- Cu2Sb2Se5 (P-3m1): r2SCAN+rVV10 (remark: doubtful) density of states within about 0.2 eV of the Fermi energy 0.574 states/eV per atom
- lead tin germanide (Pb2SnGe) (No. 115): DFT-LDA C13 33.73 GPa, C33 56.69 GPa, C44 22.05 GPa, Hill-averaged Poisson ratio 0.320, longitudinal wave speed c_L in a polycrystal 2.963 km s⁻¹, v_t (polycrystal) 1.525 km s⁻¹
- GaBN2 (No. 156): DFT-LDA effective mass of electrons 0.39 m_0
- TaSiC2 (No. 115): LAK V/N 12.5 A^3/atom